4H-silicon carbide (P6₃mc, No. 186), interstitial Fe (Feᵢ), 4H polytype, q = -1, S = 1/2, ~C1
functional: DD-PBE0 on HSE06 geometries
sum of C atomic spin populations: 0.13 electrons
sum of Fe atomic spin populations: 0.88 electrons
sum of Si atomic spin populations: -0.01 electrons

periclase (magnesia), C on the O site (C_O), +1 charge state, total spin 3/2, nearly octahedral (Oh) symmetry
functional: PBEsol on HSE06 geometries
sum of C atomic spin populations: 2.05 electrons
sum of Mg atomic spin populations: 0.29 electrons
sum of O atomic spin populations: 0.66 electrons

zinc-blende Si₀.₅Ge₀.₅, C-vacancy pair (C_Si–Vac_Si), spin-1/2 center in the ordered alloy, +1 charge state, symmetry close to Cs
functional: PBEsol on HSE06 geometries
remark: sensitive to the k-mesh
sum of C atomic spin populations: 0.05 electrons
sum of Ge atomic spin populations: 0.62 electrons
sum of Si atomic spin populations: 0.33 electrons

α-quartz silicon dioxide, C-Cu pair (C_O–Cuᵢ), charge state 0, total spin 1/2, approximate point group C1
functional: DD-PBE0 on HSE06 geometries
sum of C atomic spin populations: 0.75 electrons
sum of Cu atomic spin populations: 0.10 electrons
sum of O atomic spin populations: 0.10 electrons
sum of Si atomic spin populations: 0.05 electrons

beta-silicon nitride, C-vacancy pair (C_N–Vac_N), charge state +1, total spin 1/2, N sites with CN = 3 (avg. N–Si 1.74 Å) and CN = 3 (avg. 1.74 Å), point group ≈ C1
functional: PBEsol on HSE06 geometries
remark: this charge is never the stable one
sum of C atomic spin populations: 0.70 electrons
sum of N atomic spin populations: 0.25 electrons
sum of Si atomic spin populations: 0.06 electrons

diamond cubic Si (Fd-3m), In on Si's site next to interstitial C, charge 0, spin 1/2, about Cs symmetry
functional: DD-PBE0 on HSE06 geometries
remark: sensitive to the k-mesh
sum of C atomic spin populations: 0.47 electrons
sum of In atomic spin populations: 0.00 electrons
sum of Si atomic spin populations: 0.53 electrons

diamond (carbon), substitutional Cu (Cu_C), charge -1, spin 1, about C2v symmetry
functional: hybrid DFT (HSE06)
sum of C atomic spin populations: 1.40 electrons
sum of Cu atomic spin populations: 0.60 electrons

beta-Ga2O3 (C2/m), C on O's site next to interstitial H, charge 0, spin 1/2, on the O site with 3 Ga at a mean 1.91 Å, about Cs symmetry
functional: DD-PBE0 on HSE06 geometries
remark: this charge is never the stable one
sum of C atomic spin populations: 0.62 electrons
sum of Ga atomic spin populations: 0.11 electrons
sum of H atomic spin populations: 0.05 electrons
sum of O atomic spin populations: 0.21 electrons

monoclinic hafnium dioxide, C-F pair (C_O–F_O), charge state 0, total spin 1/2, O sites with CN = 4 (avg. O–Hf 2.20 Å) and CN = 3 (avg. 2.08 Å), point group ≈ C1
functional: PBEsol on HSE06 geometries
remark: this charge is never the stable one
sum of C atomic spin populations: 0.62 electrons
sum of F atomic spin populations: 0.00 electrons
sum of Hf atomic spin populations: 0.14 electrons
sum of O atomic spin populations: 0.24 electrons

disilicon dinitride oxide (Cmc2₁, No. 36), C on the N site (C_N), charge state 0, total spin 1/2, approximate point group C1
functional: r2SCAN on HSE06 geometries
sum of C atomic spin populations: 0.79 electrons
sum of N atomic spin populations: 0.10 electrons
sum of O atomic spin populations: 0.07 electrons
sum of Si atomic spin populations: 0.04 electrons